Computed values

According to r2SCAN+rVV10, a (11-20)-oriented surface of ordered Si0.5Sn0.5 in P6_3mc (H-capped slab of thickness 8.4 Å) has a calculated band gap of 1.73 eV. At the r2SCAN meta-GGA level, a (110)-oriented surface of FeCo2Pt in P4mm (thickness t = 3.7 Å) shows a work function φ of 4.79 eV. At the r2SCAN meta-GGA level, a (010)-oriented surface of CrMnSb2O8 in Cmmm (thickness t = 9.9 Å) (remark: not the ground state) shows an E_vac − E_VBM of 6.39 eV. According to r2SCAN meta-GGA, a (11-20)-oriented surface of Pd2NiGe4 in R-3m (thickness t = 5.8 Å) has a calculated band gap of 0.00 eV. According to PET-OMat-S (machine-learned potential), neutral Ga_Mn in CuMn4GaSe8 in I-4m2 (supercell size: 28 atoms, reference: pure elements) has a formation enthalpy of 0.13 eV. According to r2SCAN meta-GGA, neutral V_Mg in MgSc2RuC in P4/mmm (supercell of 30 atoms) has a D(E) averaged from about 0.4 eV below to about 0.4 eV above E_F of 0.390 states/eV per atom. According to HSE06 hybrid DFT, Cl_Te (site 5 of 7) in ordered CdSe0.125Te0.875 in R3m (doped with 3.57% chlorine) has a calculated largest eigenvalue gap in the neighborhood of the Fermi level of 1.006 eV and a calculated E_LUMO − E_HOMO of 0.000 eV. According to AM05, neutral V_Pt in Ir3Pt in P4/mmm (supercell of 48 atoms) has a D(E) averaged from about 0.4 eV below to about 0.4 eV above E_F of 1.078 states/eV per atom.